Within ωB97X-D3(BJ), gaseous [(InH3)2]⁺ (doublet, in loosely held pieces, cation of: indium trihydride dimer) is found to have a minimum Hirshfeld charge on a single In atom of 0.61 e, a maximum In partial atomic charge (Hirshfeld) of 0.63 e, a minimum Hirshfeld charge on a single H atom of -0.14 e, a maximum H partial atomic charge (Hirshfeld) of 0.06 e, a lowest Hirshfeld spin population (Nα − Nβ) on one In atom of 0.06 and a highest In Hirshfeld spin population of 0.69.